Relaxed structures from a DFT study of N2H4 adsorbed on Rh(111) precovered with 9.9 CO per nm²

They can include metastable forms and reference structures, such as a clean host or a free molecule. Learned potentials proposed many of the starting structures, and made any amorphous part.

A slab (C10H4N2O10Rh64), relaxed in rev-vdW-DF2 with the first 32 atoms held:
90
Lattice="10.7803 0 0 -5.3901 9.336 0 0 0 22.5" pbc="T T F"
Rh 0 1.556 6
Rh 2.695 1.556 6
Rh 5.39 1.556 6
Rh 8.085 1.556 6
Rh -1.347 3.89 6
Rh 1.347 3.89 6
Rh 4.043 3.89 6
Rh 6.738 3.89 6
Rh -2.695 6.224 6
Rh 0 6.224 6
Rh 2.695 6.224 6
Rh 5.39 6.224 6
Rh -4.043 8.558 6
Rh -1.348 8.558 6
Rh 1.348 8.558 6
Rh 4.043 8.558 6
Rh 1.347 0.778 8.2
Rh 4.043 0.778 8.2
Rh 6.738 0.778 8.2
Rh 9.433 0.778 8.2
Rh 0 3.112 8.2
Rh 2.695 3.112 8.2
Rh 5.39 3.112 8.2
Rh 8.085 3.112 8.2
Rh -1.347 5.446 8.2
Rh 1.347 5.446 8.2
Rh 4.043 5.446 8.2
Rh 6.738 5.446 8.2
Rh -2.695 7.78 8.2
Rh 0 7.78 8.2
Rh 2.695 7.78 8.2
Rh 5.39 7.78 8.2
Rh 2.679 4.676 10.339
Rh -0.005 0.013 10.358
Rh 2.692 0.003 10.377
Rh 5.385 0.005 10.357
Rh 8.085 0.013 10.385
Rh 1.346 2.332 10.381
Rh 4.028 2.319 10.352
Rh 6.734 2.344 10.394
Rh 9.426 2.334 10.384
Rh -0.01 4.675 10.38
Rh 5.382 4.673 10.358
Rh 8.063 4.661 10.393
Rh -1.343 7.001 10.373
Rh 1.336 7.008 10.369
Rh 4.057 7.001 10.384
Rh 6.729 7.002 10.378
Rh 4.015 3.886 12.504
Rh 0 1.565 12.645
Rh 5.386 1.552 12.568
Rh -2.68 6.228 12.642
Rh 2.705 6.244 12.62
Rh 5.405 6.191 12.6
Rh -4.038 8.547 12.626
Rh 4.052 8.557 12.626
Rh 2.719 1.565 12.673
Rh 8.055 1.59 12.661
Rh -1.339 3.891 12.665
Rh 1.347 3.887 12.654
Rh 6.635 3.908 12.719
Rh 0.019 6.236 12.669
Rh -1.354 8.555 12.667
Rh 1.366 8.558 12.659
C 5.418 0.026 14.036
C 2.772 4.665 13.971
C 0.084 3.083 14.108
C -2.211 4.925 14.112
C -2.719 7.827 14.079
C 2.808 7.783 14.082
C 5.394 9.302 14.058
C 2.792 1.601 14.517
C 7.982 1.745 14.494
C 0.191 6.325 14.513
N 5.569 5.776 14.7
N 5.921 4.361 14.755
H 5.072 3.845 15.025
H 6.325 6.323 15.145
O 5.427 0.14 15.216
O 2.957 4.63 15.158
H 4.686 5.931 15.216
O 5.4 9.289 15.241
O 0.079 3.085 15.287
O -2.292 4.905 15.297
O -2.779 7.779 15.264
O 2.843 7.752 15.264
H 6.664 4.215 15.458
O 7.923 1.861 15.639
O 2.84 1.624 15.665
O 0.291 6.366 15.655

A slab (C10H4N2O10Rh64), relaxed in rev-vdW-DF2 with the first 32 atoms held:
90
Lattice="10.7803 0 0 -5.3901 9.336 0 0 0 22.5" pbc="T T F"
Rh 0 1.556 6
Rh 2.695 1.556 6
Rh 5.39 1.556 6
Rh 8.085 1.556 6
Rh -1.347 3.89 6
Rh 1.347 3.89 6
Rh 4.043 3.89 6
Rh 6.738 3.89 6
Rh -2.695 6.224 6
Rh 0 6.224 6
Rh 2.695 6.224 6
Rh 5.39 6.224 6
Rh -4.043 8.558 6
Rh -1.348 8.558 6
Rh 1.348 8.558 6
Rh 4.043 8.558 6
Rh 1.347 0.778 8.2
Rh 4.043 0.778 8.2
Rh 6.738 0.778 8.2
Rh 9.433 0.778 8.2
Rh 0 3.112 8.2
Rh 2.695 3.112 8.2
Rh 5.39 3.112 8.2
Rh 8.085 3.112 8.2
Rh -1.347 5.446 8.2
Rh 1.347 5.446 8.2
Rh 4.043 5.446 8.2
Rh 6.738 5.446 8.2
Rh -2.695 7.78 8.2
Rh 0 7.78 8.2
Rh 2.695 7.78 8.2
Rh 5.39 7.78 8.2
Rh 1.333 2.341 10.339
Rh 5.388 0.009 10.394
Rh 8.08 -0.001 10.384
Rh 4.036 2.339 10.357
Rh 6.716 2.327 10.393
Rh 9.424 2.341 10.38
Rh -2.69 4.666 10.373
Rh -0.01 4.673 10.369
Rh 2.71 4.667 10.384
Rh 5.382 4.667 10.378
Rh -4.044 7.005 10.377
Rh -1.351 7.007 10.357
Rh 1.348 7.015 10.385
Rh 4.039 7.014 10.358
Rh -2.708 9.32 10.352
Rh 5.389 9.333 10.381
Rh 2.669 1.552 12.503
Rh 1.359 3.909 12.62
Rh 4.059 3.856 12.6
Rh 6.755 3.894 12.643
Rh 2.706 6.222 12.627
Rh 5.397 6.213 12.626
Rh -1.349 8.553 12.568
Rh 4.045 8.566 12.645
Rh 0.002 1.552 12.654
Rh 5.289 1.573 12.717
Rh 8.097 1.556 12.665
Rh -1.327 3.901 12.669
Rh -2.7 6.22 12.666
Rh 0.022 6.222 12.658
Rh -4.016 8.566 12.673
Rh 1.319 8.592 12.661
C 1.427 2.329 13.972
C -1.316 7.025 14.036
C 9.519 0.747 14.108
C 7.227 2.592 14.112
C 1.463 5.45 14.082
C 6.717 5.49 14.08
C 4.051 6.968 14.059
C -1.149 3.987 14.513
C -3.936 8.603 14.517
C 1.247 8.747 14.494
N 4.223 3.438 14.7
N 4.577 2.023 14.754
H 3.73 1.505 15.026
H 4.978 3.984 15.147
O 1.609 2.295 15.159
H 3.34 3.59 15.216
O 4.057 6.956 15.241
O -1.307 7.137 15.215
O 9.516 0.748 15.287
O 7.146 2.57 15.297
O 1.499 5.419 15.264
O 6.658 5.444 15.265
H 5.32 1.878 15.456
O 1.187 8.865 15.639
O -1.046 4.025 15.655
O -3.882 8.627 15.665

A slab (C10H4N2O10Rh64), relaxed in rev-vdW-DF2 with the first 32 atoms held:
90
Lattice="10.7803 0 0 -5.3901 9.336 0 0 0 22.5" pbc="T T F"
Rh 0 1.556 6
Rh 2.695 1.556 6
Rh 5.39 1.556 6
Rh 8.085 1.556 6
Rh -1.347 3.89 6
Rh 1.347 3.89 6
Rh 4.043 3.89 6
Rh 6.738 3.89 6
Rh -2.695 6.224 6
Rh 0 6.224 6
Rh 2.695 6.224 6
Rh 5.39 6.224 6
Rh -4.043 8.558 6
Rh -1.348 8.558 6
Rh 1.348 8.558 6
Rh 4.043 8.558 6
Rh 1.347 0.778 8.2
Rh 4.043 0.778 8.2
Rh 6.738 0.778 8.2
Rh 9.433 0.778 8.2
Rh 0 3.112 8.2
Rh 2.695 3.112 8.2
Rh 5.39 3.112 8.2
Rh 8.085 3.112 8.2
Rh -1.347 5.446 8.2
Rh 1.347 5.446 8.2
Rh 4.043 5.446 8.2
Rh 6.738 5.446 8.2
Rh -2.695 7.78 8.2
Rh 0 7.78 8.2
Rh 2.695 7.78 8.2
Rh 5.39 7.78 8.2
Rh 4.028 2.345 10.339
Rh 5.381 0.006 10.358
Rh 8.074 0 10.395
Rh 1.336 2.342 10.369
Rh 9.425 2.337 10.357
Rh 6.743 2.356 10.352
Rh 0.003 4.666 10.373
Rh 2.683 4.675 10.38
Rh 5.391 4.673 10.381
Rh 8.081 4.67 10.377
Rh -1.352 7.012 10.378
Rh 1.342 7.026 10.392
Rh 4.039 7.009 10.384
Rh 6.724 7.002 10.358
Rh -2.688 9.326 10.384
Rh 5.378 9.332 10.385
Rh 5.378 1.586 12.504
Rh 2.682 1.542 12.619
Rh 8.085 1.565 12.568
Rh -2.684 6.229 12.627
Rh 0.003 6.213 12.642
Rh 5.382 6.223 12.645
Rh -4.038 8.555 12.627
Rh -1.314 8.566 12.6
Rh 0.008 1.544 12.658
Rh -1.349 3.901 12.667
Rh 1.346 3.873 12.668
Rh 4.044 3.897 12.653
Rh 6.742 3.868 12.673
Rh 2.699 6.22 12.664
Rh 1.279 8.641 12.724
Rh 3.998 8.571 12.662
C 4.082 2.28 13.971
C 9.421 2.304 14.036
C 1.398 0.689 14.081
C 4.103 5.396 14.107
C -1.397 5.451 14.079
C 1.367 6.477 14.109
C -4.011 7.022 14.059
C 1.35 3.69 14.514
C 6.746 3.796 14.518
C 3.838 8.56 14.496
N -0.879 8.639 14.7
N 0.522 9.044 14.76
H 5.933 0.7 15.034
H -0.975 7.714 15.15
O 4.202 2.141 15.159
O 9.327 2.24 15.216
O -3.997 7.024 15.242
H -1.456 9.328 15.211
O 1.443 0.675 15.264
O 4.1 5.398 15.286
O -1.386 5.526 15.265
O 1.346 6.555 15.295
H 1.017 8.474 15.464
O 3.716 8.554 15.642
O 1.359 3.591 15.657
O 6.75 3.75 15.666

A slab (C10H4N2O10Rh64), relaxed in rev-vdW-DF2 with the first 32 atoms held:
90
Lattice="10.7803 0 0 -5.3901 9.336 0 0 0 22.5" pbc="T T F"
Rh 0 1.556 6
Rh 2.695 1.556 6
Rh 5.39 1.556 6
Rh 8.085 1.556 6
Rh -1.347 3.89 6
Rh 1.347 3.89 6
Rh 4.043 3.89 6
Rh 6.738 3.89 6
Rh -2.695 6.224 6
Rh 0 6.224 6
Rh 2.695 6.224 6
Rh 5.39 6.224 6
Rh -4.043 8.558 6
Rh -1.348 8.558 6
Rh 1.348 8.558 6
Rh 4.043 8.558 6
Rh 1.347 0.778 8.2
Rh 4.043 0.778 8.2
Rh 6.738 0.778 8.2
Rh 9.433 0.778 8.2
Rh 0 3.112 8.2
Rh 2.695 3.112 8.2
Rh 5.39 3.112 8.2
Rh 8.085 3.112 8.2
Rh -1.347 5.446 8.2
Rh 1.347 5.446 8.2
Rh 4.043 5.446 8.2
Rh 6.738 5.446 8.2
Rh -2.695 7.78 8.2
Rh 0 7.78 8.2
Rh 2.695 7.78 8.2
Rh 5.39 7.78 8.2
Rh 0.002 0.001 10.37
Rh 2.68 0.003 10.358
Rh -1.336 2.343 10.352
Rh 1.341 2.338 10.382
Rh 4.052 2.326 10.385
Rh 6.728 2.341 10.36
Rh -2.696 4.678 10.373
Rh -0.004 4.675 10.359
Rh 2.686 4.686 10.383
Rh 5.372 4.676 10.352
Rh -4.04 6.996 10.384
Rh -1.358 6.995 10.377
Rh 1.338 7.024 10.418
Rh 4.038 7.001 10.378
Rh -0.01 9.333 10.379
Rh 2.684 9.331 10.355
Rh 8.11 1.59 12.511
Rh 5.422 1.533 12.601
Rh 2.709 1.56 12.621
Rh 1.355 3.888 12.64
Rh 4.036 3.877 12.62
Rh 6.737 3.887 12.627
Rh -1.336 8.55 12.641
Rh 4.063 8.558 12.571
Rh -0.016 1.545 12.675
Rh -1.35 3.882 12.657
Rh -2.708 6.218 12.669
Rh 0.003 6.221 12.657
Rh 5.384 6.221 12.658
Rh 2.69 6.267 12.685
Rh -4.046 8.56 12.658
Rh 1.388 8.644 12.701
C 2.69 0.028 14.044
C 8.051 3.051 14.008
C 2.716 3.099 14.082
C 0.001 4.595 14.084
C 5.35 4.578 14.056
C -0.458 7.491 14.115
C 5.351 7.777 14.063
C -0.094 1.493 14.517
C -2.874 6.111 14.512
C 2.592 6.405 14.516
N 5.7 1.174 14.698
N 6.754 0.167 14.751
H 7.623 0.644 15.028
H 4.849 0.786 15.138
O 2.751 0.063 15.232
H 6.001 2.014 15.221
O 7.991 2.879 15.192
O 5.345 4.526 15.24
O 5.26 7.825 15.241
O 2.731 3.086 15.262
O -0.001 4.59 15.265
O -0.403 7.546 15.3
H 1.123 8.784 15.452
O -0.135 1.465 15.666
O -2.96 6.045 15.655
O 2.514 6.518 15.661

A slab (C10H4N2O10Rh64), relaxed in rev-vdW-DF2 with the first 32 atoms held:
90
Lattice="10.7803 0 0 -5.3901 9.336 0 0 0 22.5" pbc="T T F"
Rh 0 1.556 6
Rh 2.695 1.556 6
Rh 5.39 1.556 6
Rh 8.085 1.556 6
Rh -1.347 3.89 6
Rh 1.347 3.89 6
Rh 4.043 3.89 6
Rh 6.738 3.89 6
Rh -2.695 6.224 6
Rh 0 6.224 6
Rh 2.695 6.224 6
Rh 5.39 6.224 6
Rh -4.043 8.558 6
Rh -1.348 8.558 6
Rh 1.348 8.558 6
Rh 4.043 8.558 6
Rh 1.347 0.778 8.2
Rh 4.043 0.778 8.2
Rh 6.738 0.778 8.2
Rh 9.433 0.778 8.2
Rh 0 3.112 8.2
Rh 2.695 3.112 8.2
Rh 5.39 3.112 8.2
Rh 8.085 3.112 8.2
Rh -1.347 5.446 8.2
Rh 1.347 5.446 8.2
Rh 4.043 5.446 8.2
Rh 6.738 5.446 8.2
Rh -2.695 7.78 8.2
Rh 0 7.78 8.2
Rh 2.695 7.78 8.2
Rh 5.39 7.78 8.2
Rh 2.688 0.004 10.365
Rh 5.377 0.004 10.361
Rh 8.083 0.009 10.374
Rh 10.776 0.002 10.378
Rh 1.341 2.331 10.357
Rh 4.036 2.334 10.36
Rh 6.742 2.332 10.373
Rh 9.424 2.331 10.374
Rh -0.005 4.693 10.39
Rh 2.687 4.672 10.358
Rh 5.387 4.674 10.359
Rh 8.075 4.677 10.362
Rh -1.347 7.001 10.409
Rh 1.324 6.994 10.39
Rh 4.042 7.009 10.357
Rh 6.731 7.006 10.365
Rh 2.687 1.553 12.55
Rh 5.389 6.231 12.549
Rh 5.387 1.585 12.639
Rh -1.353 3.894 12.588
Rh 1.337 3.892 12.629
Rh 6.711 3.877 12.636
Rh 2.688 6.231 12.629
Rh 1.341 8.56 12.586
Rh -0.012 1.58 12.661
Rh 8.073 1.562 12.685
Rh 4.034 3.895 12.656
Rh -2.707 6.206 12.684
Rh -0.049 6.252 12.721
Rh -4.047 8.56 12.742
Rh -1.339 8.576 12.682
Rh 4.016 8.557 12.661
C 5.524 0.021 14.025
C 2.715 0.153 14.047
C 8.129 4.537 14.024
C 6.614 6.907 14.047
C 10.579 0.117 14.118
C 0.163 3.043 14.088
C 5.294 3.149 14.116
C 2.719 4.656 14.062
C 2.84 7.673 14.088
C 8.047 1.576 14.54
N 0.024 6.212 14.944
O 5.564 0.002 15.214
O 2.743 0.258 15.225
O 8.161 4.51 15.213
O 2.671 4.683 15.244
H 0.11 5.211 15.181
H 0.929 6.647 15.181
O 6.535 6.831 15.225
O 10.594 0.108 15.292
O 5.326 3.135 15.29
O 0.09 3.152 15.264
O 2.707 7.683 15.264
O 8.038 1.58 15.685
H -1.824 6.275 15.765
N -0.923 6.752 15.824
H -0.972 7.771 15.764

A slab (C10H4N2O10Rh64), relaxed in rev-vdW-DF2 with the first 32 atoms held:
90
Lattice="10.7803 0 0 -5.3901 9.336 0 0 0 22.5" pbc="T T F"
Rh 0 1.556 6
Rh 2.695 1.556 6
Rh 5.39 1.556 6
Rh 8.085 1.556 6
Rh -1.347 3.89 6
Rh 1.347 3.89 6
Rh 4.043 3.89 6
Rh 6.738 3.89 6
Rh -2.695 6.224 6
Rh 0 6.224 6
Rh 2.695 6.224 6
Rh 5.39 6.224 6
Rh -4.043 8.558 6
Rh -1.348 8.558 6
Rh 1.348 8.558 6
Rh 4.043 8.558 6
Rh 1.347 0.778 8.2
Rh 4.043 0.778 8.2
Rh 6.738 0.778 8.2
Rh 9.433 0.778 8.2
Rh 0 3.112 8.2
Rh 2.695 3.112 8.2
Rh 5.39 3.112 8.2
Rh 8.085 3.112 8.2
Rh -1.347 5.446 8.2
Rh 1.347 5.446 8.2
Rh 4.043 5.446 8.2
Rh 6.738 5.446 8.2
Rh -2.695 7.78 8.2
Rh 0 7.78 8.2
Rh 2.695 7.78 8.2
Rh 5.39 7.78 8.2
Rh 2.687 4.666 10.348
Rh 5.388 4.67 10.348
Rh 2.69 0.01 10.372
Rh 8.085 0.003 10.379
Rh 10.771 0.013 10.362
Rh -1.339 2.328 10.373
Rh 1.345 2.334 10.385
Rh 4.03 2.324 10.354
Rh 6.73 2.344 10.388
Rh 8.087 4.65 10.367
Rh 0.008 4.659 10.38
Rh -1.343 7.007 10.363
Rh 1.337 7.003 10.377
Rh 4.049 6.998 10.382
Rh 6.73 7.006 10.361
Rh -0.003 9.334 10.381
Rh 4.06 3.9 12.528
Rh -2.724 6.237 12.542
Rh 8.04 1.578 12.615
Rh -1.362 3.906 12.639
Rh 6.687 3.94 12.617
Rh 2.704 6.23 12.624
Rh 5.424 6.164 12.626
Rh -4.058 8.537 12.615
Rh 4.045 8.522 12.634
Rh -0.016 1.541 12.723
Rh 2.707 1.561 12.671
Rh 5.365 1.551 12.68
Rh 1.381 3.897 12.687
Rh -0.036 6.218 12.712
Rh -1.388 8.534 12.742
Rh 1.338 8.54 12.736
C 2.805 4.717 13.987
C -2.815 7.731 14.044
C 6.793 1.026 14.116
C 1.338 2.354 14.103
C 9.227 2.402 14.072
C 2.928 7.637 14.113
C 5.387 9.12 14.085
C 4.005 1.381 14.191
C -0.932 5.143 14.164
C 0.04 7.764 14.156
N 6.441 4.439 14.71
N 5.694 5.697 14.705
H 5.906 3.72 15.22
H 7.345 4.575 15.191
O 3.033 4.657 15.161
H 4.786 5.55 15.183
H 6.244 6.42 15.202
O -2.897 7.561 15.221
O 6.795 1.038 15.293
O 1.325 2.378 15.279
O 9.211 2.403 15.251
O -1.106 5.175 15.326
O 2.938 7.615 15.289
O 0.022 7.794 15.33
O 5.402 9.085 15.263
O 4.009 1.386 15.363
